Calculated properties

With GGA-PBEsol, we obtain for HfWO5 (Pm) (-1% biaxial strain in the (001) plane) an energy difference ΔE with respect to the unstrained lattice of 3.110 meV per atom and an average in-plane stress (tensile positive) of -3.327 GPa.

With SevenNet-0 (machine-learned potential), we obtain for SiGe3C4 (P-43m) (uniaxial strain ε = +1% along [001]) an energy difference ΔE with respect to the unstrained lattice of 0.712 meV per atom and a longitudinal stress in uniaxial tension (+) or compression (−) of 1.941 GPa.

Calculations on 10H-SiC (P3m1) ([0001] axis strained by -3.6%, remaining dimensions unchanged) with GFN1-xTB (tight binding) yield an energy difference ΔE with respect to the unstrained lattice of 21.76 meV per atom and a longitudinal stress in uniaxial tension (+) or compression (−) of -17.55 GPa.

Calculations on a 2D form of SbInSe2Te (+2% equibiaxial in-plane strain) with GGA-PBEsol yield an energy difference ΔE with respect to the unstrained lattice of 5.931 meV per atom and an average in-plane stress (tensile positive) of 1.596 N/m.

With r²SCAN, we obtain for a 2D form of Sb2Ge3O9 (uniaxial ΔL/L_0 = +0.5% along the in-plane direction orthogonal to a shortest lattice vector) an energy difference ΔE with respect to the unstrained lattice of 0.037 meV per atom and a uniaxial stress (tension positive) of 0.130 N/m.

Calculations on AlInP2 (P-4m2) (uniaxial strain ε = +1% along [110]) with GGA-PBE yield an energy difference ΔE with respect to the unstrained lattice of 0.472 meV per atom and a longitudinal stress in uniaxial tension (+) or compression (−) of 0.716 GPa.

With GGA-PBEsol, we obtain for B3 AlP (uniaxial strain ε = -4.5% along [110]) an energy difference ΔE with respect to the unstrained lattice of 17.14 meV per atom and a longitudinal stress in uniaxial tension (+) or compression (−) of -6.053 GPa.

With PET-OMat-S (machine-learned potential), we obtain for beta-Si3N4 (P63/m) ([1-100] axis strained by +2%, remaining dimensions unchanged) an energy difference ΔE with respect to the unstrained lattice of 5.112 meV per atom and a longitudinal stress in uniaxial tension (+) or compression (−) of 7.748 GPa.

With SevenNet-0+D3(BJ) (machine-learned potential), we obtain for SnGeO4 (Pmn21) (-1% biaxial strain in the (010) plane) an energy difference ΔE with respect to the unstrained lattice of 1.845 meV per atom and an average in-plane stress (tensile positive) of -2.679 GPa.

Calculations on CrFeB8 (P2/m) (-1.5% uniaxial strain along [100]) with MACE-MPA-0 (machine-learned potential) yield an energy difference ΔE with respect to the unstrained lattice of 2.389 meV per atom and a longitudinal stress in uniaxial tension (+) or compression (−) of -6.993 GPa.

Calculations on NbZr2O6 (P-3m1) (+2% isotropic strain within the (0001) plane) with GGA-PBE (remark: doubtful) yield an energy difference ΔE with respect to the unstrained lattice of 6.708 meV per atom.

Calculations on rhombohedral double perovskite TaBiBa2O6 (+2% isotropic strain within the (0001) plane) with LDA yield an energy difference ΔE with respect to the unstrained lattice of 9.775 meV per atom and an average in-plane stress (tensile positive) of 5.090 GPa.